First-principles data

Rh<sub>2</sub>Sc<sub>3</sub>, (0001)-oriented film, thickness ≈ 11 Å, Zr substituted for the outermost Sc | PBEsol+DMFT | theoretical bandgap energy: 0.00 eV
HfSeHBr (space group R3m), two-dimensional (2D) nanosheet, 2 layers thick | LDA | theoretical bandgap energy: 0.78 eV
OsRuBa<sub>6</sub>N<sub>6</sub>O (space group R3) | HSE | theoretical bandgap energy: 0.00 eV
AgZrHf (space group I4mm), (110) slab, thickness t = 9.0 Å | HSE | theoretical bandgap energy: 0.00 eV